DFT results

Formula & Space group & Method & Result \\
\hline
Ca4Pt3Ag & R-3m & r²SCAN & states at the Fermi level 0.22 per eV per atom \\
BaS2 & Immm & r2SCAN+rVV10 & electron density of states mass 1.8 m_e; effective density of conduction states at 300 K 6.1e+19 per cm³; distance to the next conduction band 2.14 eV; hole mass 0.72 m_e; hole density of states mass 1.4 m_e; effective density of valence states at 300 K 4e+19 per cm³ \\
monoclinic PtC10N2H10Cl4 & C2/m & r2SCAN+rVV10 & nearest neighbours (N–H) 1.03 Å; nearest neighbours (H–C) 1.08 Å; nearest neighbours (C–C) 1.38 Å; nearest neighbours (Pt–Cl) 2.31 Å \\
trigonal IrO8S2Tl & P-3 & r²SCAN & energy of formation -1.2 eV/atom \\